Simulation summary

NaZnCl3 (space group R-3) was studied in DFT (LDA), where its GH equals 12.97 GPa, its polycrystalline Young's modulus (Hill) equals 35.21 GPa, its elastic stiffness coefficient c11 equals 65.84 GPa, its elastic stiffness coefficient c12 equals 37.09 GPa and its elastic stiffness coefficient c13 equals 29.80 GPa.